First-principles data

r2SCANh run on Ga18CdP18S (P1, No. 1) finished: average volume per atom = 20.4 Å³/atom
G0W0@r2SCAN run on Sn4S5 (I4/m, No. 87) finished: hot-electron lifetime at 2 eV (G0W0) = 11.1 fs, inelastic mean free path of electrons at 2 eV from one-shot GW = 6.5 nm, inelastic mean free path of electrons at 5 eV from one-shot GW = 1.1 nm, hot-hole lifetime at 2 eV (G0W0) = 6.6 fs, G0W0 hole inelastic mean free path at 2 eV = 1.8 nm